Calculated properties

Crystal & Symmetry & Method & Remark & Mixing energy relative to La$_{3}$AlO$_{6}$ and Y$_{3}$AlO$_{6}$ in the Cmc21 structure [meV per atom] \\
\hline
LaY5Al2O12 & Cm & RPBE & doubtful: it includes the strain energy of another functional's geometry & 10.02 \\